Simulation summary

At the r2SCAN+rVV10 level, a zero-bias MIM junction of FE HfO₂(001) (Pca2_1) with Mo(110) on both sides (8 cation planes thick, bcc Mo strained to fit the film, abrupt single-domain model, polarization counted from cubic fluorite, with 1/2 O added and 1/2 H added for each outermost cation at its top interface, polarized away from the top interface, at the interface that the polarization points away from) (remark: not checked against measurements) shows a furthest extent of the film's oxygen beyond its last cation layer towards the electrode of 1.79 Å.